Computed values

crystal, symmetry, functional, unit cell dimension a [Å], lattice constant b [Å], length of lattice vector c [Å], density [g cm⁻³], mean nearest-neighbour distance [Å], lattice angle β of the conventional cell [°]
Fe2GaAs, P21, LDA, 4.541, 4.540, 4.587, 9.008, 2.306, 92.23